First-principles data

- HfS₂ (P-3m1) with 2.08% of the S sites occupied by As (6.2×10²⁰ cm⁻³), bulk layered crystal, periodic array of neutral dopants, at the undoped r2SCAN+rVV10 lattice, no spin-orbit coupling: r²SCAN on r²SCAN+rVV10 geometries (remark: not checked against measurements; the valence band edge is ill-defined) mean energy of the majority-spin As p level in the valence band (above the valence band edge) -0.09 eV, bottom of the majority-spin As p level in the valence band (above the valence band edge) -0.30 eV, top of the majority-spin As p level in the valence band (above the valence band edge) -0.020 eV, filling of the majority-spin As p level in the valence band 100 %, share on As of the majority-spin As p level in the valence band 27 %